DFT results

Formula; System; Functional; Remark; Result
CH2CH(CH2)O* → CH2CHO* + CH2* on Mo(110); -; harmonic transition-state theory on r²SCAN+rVV10//rev-vdW-DF2; the same calculation in rev-vdW-DF2 missed its lab check on barriers; "log10(kf/s⁻¹) at 200 °C 8.8; log10(kf/s⁻¹) at 300 °C 9.6; log10(kf/s⁻¹) at 400 °C 10.1; 300 °C reverse rate constant per site at unit coverages, log10(k/s⁻¹) 4.0"
the reaction Al(CH3)3* → Al(CH3)2* + CH3* on Al-terminated θ-CuAl2(001) precovered with 8.2 Cl per nm²; 1.46 nm² cell; harmonic transition-state theory on r²SCAN+rVV10//rev-vdW-DF2; "the same calculation in rev-vdW-DF2 missed its lab check on clean surfaces' barriers; the surface itself rearranges; the layer rearranges into a higher form than its reference, and a lower one may exist; may be too fast, as any rise to the separated fragments isn't counted"; "log10(kf/s⁻¹) at 200 °C 5.2; log10(kf/s⁻¹) at 300 °C 6.6; log10(kf/s⁻¹) at 400 °C 7.7"
the reaction CH3N(CH2)CH2C(CH2)O* → CH2C(CH2)O* + CH3NCH2* on Cu(111); -; harmonic transition-state theory on RPBE//rev-vdW-DF2; -; "log10(kf/s⁻¹) at 200 °C 3.3; log10(kf/s⁻¹) at 300 °C 5.2; log10(kf/s⁻¹) at 400 °C 6.5; 300 °C reverse rate constant per site at unit coverages, log10(k/s⁻¹) -0.1"
the reaction cyclo[C(CH3)(O)CHCHCHCH]* → CH3C(O)CHCHCHCH* on Ir(111); -; harmonic transition-state theory on RPBE//rev-vdW-DF2; -; "log10(kf/s⁻¹) at 200 °C 6.1; log10(kf/s⁻¹) at 300 °C 7.4; log10(kf/s⁻¹) at 400 °C 8.4; log₁₀ of the backward rate constant kb (s⁻¹) at 300 °C 4.5"
dissociation of adsorbed cyclo[C(CHCH)CCHCHCHCH] into cyclo[C(CCH)CCHCHCHCH]* and H* on Ru(10-15); -; harmonic transition-state theory on optB88-vdW//rev-vdW-DF2; the same calculation in rev-vdW-DF2 missed its lab check on barriers; "log10(kf/s⁻¹) at 200 °C 11.2; log10(kf/s⁻¹) at 300 °C 11.6; log10(kf/s⁻¹) at 400 °C 11.8; 300 °C reverse rate constant per site at unit coverages, log10(k/s⁻¹) 7.1"
surface reaction AlH2Br* → AlHBr* + H* on the Al-terminated γ-TiAl(110) surface; -; harmonic transition-state theory on optB88-vdW//rev-vdW-DF2; "the same calculation in rev-vdW-DF2 missed its lab check on barriers; a bond is so stretched that an adsorbate may be little more than its pieces"; "log10(kf/s⁻¹) at 200 °C 11.4; log10(kf/s⁻¹) at 300 °C 11.6; log10(kf/s⁻¹) at 400 °C 11.8"
*MoO2I → *MoO2 + *I on Mo3Si(110) (Si-terminated); -; harmonic transition-state theory on RPBE//rev-vdW-DF2; the saddle is mainly another motion than the bond's breaking; "log10(kf/s⁻¹) at 200 °C 8.8; log10(kf/s⁻¹) at 300 °C 9.6; log10(kf/s⁻¹) at 400 °C 10.1; 300 °C reverse rate constant per site at unit coverages, log10(k/s⁻¹) 7.3"
surface step MoOCl4* + H* ⟶ MoOCl3* + HCl* on Mo5Si3(110) terminated by Si; -; harmonic transition-state theory on r²SCAN+rVV10//rev-vdW-DF2; the same calculation in rev-vdW-DF2 missed its lab check on barriers; "log10 of the forward reaction rate per site in s⁻¹ at unit coverages and 200 °C -9.1; log10 of the forward reaction rate per site in s⁻¹ at unit coverages and 300 °C -5.0; log10 of the forward reaction rate per site in s⁻¹ at unit coverages and 400 °C -2.1"
dissociation of adsorbed SiI2CH3 into SiICH3* and I* on Si-terminated t-WSi2(112) (tetragonal); -; harmonic transition-state theory on optB88-vdW//rev-vdW-DF2; the same calculation in rev-vdW-DF2 missed its lab check on barriers; "log10(kf/s⁻¹) at 200 °C 8.3; log10(kf/s⁻¹) at 300 °C 9.0; log10(kf/s⁻¹) at 400 °C 9.5; 300 °C reverse rate constant per site at unit coverages, log10(k/s⁻¹) 5.7"
*SiH2F2 → *SiHF2 + *H on CoSi2(111) (Si-terminated); -; harmonic transition-state theory on RPBE//rev-vdW-DF2; the saddle is mainly another motion than the bond's breaking; "log10(kf/s⁻¹) at 200 °C 7.0; log10(kf/s⁻¹) at 300 °C 7.8; log10(kf/s⁻¹) at 400 °C 8.4; 300 °C reverse rate constant per site at unit coverages, log10(k/s⁻¹) 2.4; log10 of the reaction probability per gas-surface collision at 300 °C -8.3"
Al(N(CH3)2)F2* → Al(N(CH3)2)F* + F* on the Al-terminated Al3Ta(110) surface; -; harmonic transition-state theory on optB88-vdW//rev-vdW-DF2; the same calculation in rev-vdW-DF2 missed its lab check on barriers; "log10(kf/s⁻¹) at 200 °C 5.1; log10(kf/s⁻¹) at 300 °C 6.7; log10(kf/s⁻¹) at 400 °C 7.8; 300 °C reverse rate constant per site at unit coverages, log10(k/s⁻¹) 13.1; log10 of the reaction probability per gas-surface collision at 300 °C 0.0"
the reaction Rh(CH2CHCH2)* + O* → Rh* + CH2CH(CH2)O* on Rh(211); -; harmonic transition-state theory on rev-vdW-DF2; this method missed its lab check on barriers; "log10 of the forward reaction rate per site in s⁻¹ at unit coverages and 200 °C -8.2; log10 of the forward reaction rate per site in s⁻¹ at unit coverages and 300 °C -4.7; log10 of the forward reaction rate per site in s⁻¹ at unit coverages and 400 °C -2.2; 300 °C reverse rate constant per site at unit coverages, log10(k/s⁻¹) 8.0"
C5H7O2* (acac) → CH3C(O)CHC(CH2)O* + H* on mixed Al/Ir-terminated IrAl(110); acac: acetylacetonate; harmonic transition-state theory on rev-vdW-DF2; this method missed its lab check on barriers; "log10(kf/s⁻¹) at 200 °C 7.4; log10(kf/s⁻¹) at 300 °C 8.4; log10(kf/s⁻¹) at 400 °C 9.1; 300 °C reverse rate constant per site at unit coverages, log10(k/s⁻¹) 3.8"
surface reaction CH3NCH2_ads → CH2NCH2_ads + H_ads on CoAl(110), Al/Co termination; -; harmonic transition-state theory on optB88-vdW//rev-vdW-DF2; the same calculation in rev-vdW-DF2 missed its lab check on barriers; "log10(kf/s⁻¹) at 200 °C 5.7; log10(kf/s⁻¹) at 300 °C 7.0; log10(kf/s⁻¹) at 400 °C 7.9; 300 °C reverse rate constant per site at unit coverages, log10(k/s⁻¹) 5.5; log10 of the reaction probability per gas-surface collision at 300 °C 0.0"
reaction star-C4* → CCC* + C* on Si-terminated C54-TiSi2(111); star-C4: three bare carbon atoms around a fourth; harmonic transition-state theory on rev-vdW-DF2; "this method missed its lab check on barriers; the surface itself rearranges"; "log10(kf/s⁻¹) at 200 °C 3.1; log10(kf/s⁻¹) at 300 °C 4.9; log10(kf/s⁻¹) at 400 °C 6.2; 300 °C reverse rate constant per site at unit coverages, log10(k/s⁻¹) 3.5"
reaction Mo(N(CH3)2)2(NH3)* → Mo(N(CH3)2)2* + NH3* on Mo/N-terminated β-Mo2N(001); -; harmonic transition-state theory on RPBE//rev-vdW-DF2; -; "log10(kf/s⁻¹) at 200 °C 7.2; log10(kf/s⁻¹) at 300 °C 8.7; log10(kf/s⁻¹) at 400 °C 9.8"
decomposition of adsorbed SiHCH3 to adsorbed SiCH3 and adsorbed H on silicon-terminated TiSi(210) (indexed with b < c < a); -; harmonic transition-state theory on rev-vdW-DF2; this method missed its lab check on barriers; "log10(kf/s⁻¹) at 200 °C 7.9; log10(kf/s⁻¹) at 300 °C 8.9; log10(kf/s⁻¹) at 400 °C 9.6; 300 °C reverse rate constant per site at unit coverages, log10(k/s⁻¹) 12.1"
reaction Al(EtCp)Cl2* → AlCl2* + (EtCp)* on Al/Ni-terminated NiAl(110); -; harmonic transition-state theory on RPBE//rev-vdW-DF2; the saddle has no imaginary mode on a rigid slab; "log10(kf/s⁻¹) at 200 °C 7.2; log10(kf/s⁻¹) at 300 °C 8.1; log10(kf/s⁻¹) at 400 °C 8.8; 300 °C reverse rate constant per site at unit coverages, log10(k/s⁻¹) 9.8; log10 of the reaction probability per gas-surface collision at 300 °C -8.1"
Cl loss from cyclo[CH(SiCl3)CHCHCHCH]* to the surface, giving cyclo[CH(SiCl2)CHCHCHCH]* + Cl*, on Co/Si-terminated CoSi(100); -; harmonic transition-state theory on RPBE//rev-vdW-DF2; DFT didn't follow the whole path; "log10(kf/s⁻¹) at 200 °C 1.5; log10(kf/s⁻¹) at 300 °C 3.3; log10(kf/s⁻¹) at 400 °C 4.6; 300 °C reverse rate constant per site at unit coverages, log10(k/s⁻¹) -3.5; log10 of the reaction probability per gas-surface collision at 300 °C -15.5"
reaction cyclo[C(CH2CH3)(Si)CHCHCHCH]* → (EtCp)* + Si* on Ni/Si-terminated NiSi(010) (axes b < a < c); -; harmonic transition-state theory on r²SCAN+rVV10//rev-vdW-DF2; the same calculation in rev-vdW-DF2 missed its lab check on barriers; "log10(kf/s⁻¹) at 200 °C 6.8; log10(kf/s⁻¹) at 300 °C 8.0; log10(kf/s⁻¹) at 400 °C 8.9; 300 °C reverse rate constant per site at unit coverages, log10(k/s⁻¹) 3.5"
N(CH3)3 transfer from adsorbed AlH3(N(CH3)3) to the Ni(111) surface (leaving adsorbed AlH3); -; harmonic transition-state theory on RPBE//rev-vdW-DF2; "it probably has a faster way to split; no saddle, and the path may rise further"; "log10(kf/s⁻¹) at 200 °C 1.0; log10(kf/s⁻¹) at 300 °C 3.1; log10(kf/s⁻¹) at 400 °C 4.6; 300 °C reverse rate constant per site at unit coverages, log10(k/s⁻¹) 13.1; log10 of the reaction probability per gas-surface collision at 300 °C 0.0"
elementary step SiCl2N(C(CH3)(NCH3))(CH3)* → SiClN(C(CH3)(NCH3))(CH3)* + Cl* on CsCl-structured RuSi(110) with mixed Ru/Si termination; -; harmonic transition-state theory on RPBE//rev-vdW-DF2; -; "log10(kf/s⁻¹) at 200 °C -0.3; log10(kf/s⁻¹) at 300 °C 1.8; log10(kf/s⁻¹) at 400 °C 3.3; 300 °C reverse rate constant per site at unit coverages, log10(k/s⁻¹) 3.1"
CH4* → CH3* + H* on W(110); -; harmonic transition-state theory on RPBE//rev-vdW-DF2; -; "log10(kf/s⁻¹) at 200 °C 1.7; log10(kf/s⁻¹) at 300 °C 3.3; log10(kf/s⁻¹) at 400 °C 4.4; 300 °C reverse rate constant per site at unit coverages, log10(k/s⁻¹) 2.0; log10 of the reaction probability per gas-surface collision at 300 °C -9.7"
IrH(PF3)3(ads) → Ir(PF3)3(ads) + H(ads) on Si-terminated IrSi(011) (axes b < a < c); -; harmonic transition-state theory on r²SCAN+rVV10//rev-vdW-DF2; the same calculation in rev-vdW-DF2 missed its lab check on barriers; "log10(kf/s⁻¹) at 200 °C 13.0; log10(kf/s⁻¹) at 300 °C 13.1; log10(kf/s⁻¹) at 400 °C 13.1; 300 °C reverse rate constant per site at unit coverages, log10(k/s⁻¹) 8.1"